Simulation summary

When W2Mo2Te5SSe2 (space group Cm) (+1.2% biaxial strain in the (100) plane) is calculated with rVV10, the electron effective mass is 0.87 m_e.
We ran WC on chalcopyrite zinc germanium phosphide (under uniaxial strain of +1.5% in the [001] direction, other dimensions fixed) (remark: doubtful) and found that its electron effective mass is 0.35 m_e.
We ran PBEsol on Ba2BiVO6 (space group I4/m) (remark: doubtful) and found that its electron effective mass is 2.10 m_e.
We ran GLLB-SC on In₃GaSe₃S (space group P3m1) (+1% equibiaxial strain in (0001)) and found that its electron effective mass is 0.11 m_e.
We ran PBE+D3(BJ) on InGa2AlO6 (space group R3) and found that its electron effective mass is 0.26 m_e.
When LiPb2O6I (space group Fm-3m) (-1.5% biaxial strain in the (111) plane) is calculated with PBE, the electron effective mass is 0.87 m_e.
When Sc₅AlN₆ (space group R3) is calculated with PBE, the electron effective mass is 0.49 m_e.
When ordered W₀.₂₅Mo₀.₇₅O₃ (space group Pm) (ε_[100] = +1.5%, uniaxial) is calculated with vdW-DF-cx, the electron effective mass is 1.10 m_e.
When a two-dimensional crystal of InGa₅Te₆ is calculated with r2SCAN+D3(BJ), the electron effective mass is 0.36 m_e.
When Ba₃Ti₂SnO₉ (space group Cmmm) (ε_[100] = -2.4%, uniaxial) is calculated with r2SCAN (remark: doubtful), the electron effective mass is 1.48 m_e.
When BaSrZr₂O₆ (space group Amm2) is calculated with mBJ, the electron effective mass is 0.64 m_e.
We ran revTPSS on MgZn₂S₂Se (space group P3m1) and found that its electron effective mass is 0.18 m_e.
We ran r2SCAN+D3(BJ)-ATM on ZrGeSi₂O₈ (space group Pm) and found that its electron effective mass is 0.76 m_e.
We ran LDA on Sc₂GeSb₂Se₇ (space group P3̄m1) (+0.75% equibiaxial strain in (0001)) and found that its electron effective mass is 0.25 m_e.
When MgCd₂HgTe₄ (space group Cm) (ε_[001] = +1.2%, uniaxial) is calculated with WC, the electron effective mass is 0.07 m_e.
When HfGe₂SiO₈ (space group Cmm2) is calculated with LDA, the electron effective mass is 0.37 m_e.